Computed values

The (101) face of Y$_{2}$ScGe$_{2}$ (space group P4/mbm, No. 127) (9.1 Å thick film) was studied in HSE06 (remark: doubtful: it includes the strain energy of another functional's geometry), where its surface energy equals 1.6 J/m2.
Within optB88-vdW, a neutral Te-site vacancy (site 2 of 2) in SrAl$_{2}$Te$_{4}$ (space group Cccm, No. 66) (28-atom supercell, referenced to the pure elements) (remark: doubtful: it includes the strain energy of another functional's geometry) is found to have a formation enthalpy of 2.6 eV.